Computed values

Q: What does r2SCAN on r2SCAN+rVV10 geometries give for the adsorbed product of the step O-SiMe2(NMe2)* + O3 → O-SiMe2(NMeCH2-OOOH)* (earlier: SiMe2(NMe2)2 binds at O-H and loses NMe2 as HNMe2) on α-cristobalite SiO$_{2}$(101) surface with 4.9 single silanol groups per nm² (coverage 0.61 per nm²) (remark: the product may have lower forms)?
A: The adsorbate-induced VL shift vs. the surface before adsorption is -0.61 eV.

Task: estimate the r2SCAN meta-GGA result for S substituting for Al at the coincidence interface of Al-terminated θ-CuAl2(001) with TiN(001) (one solute atom per 0.72 nm², matched at 1:4 surface cells, rotated by 0°, TiN strained by 0.3% and 0.3%) (remark: not checked against measurements; an idealized interface, with no sites tried inside the TiN; the solute relaxes over 1 Å off that site).
Answer: impurity segregation energy at the most favourable site with respect to a substitutional lattice site in bulk CuAl$_{2}$ (negative = exothermic) -0.38 eV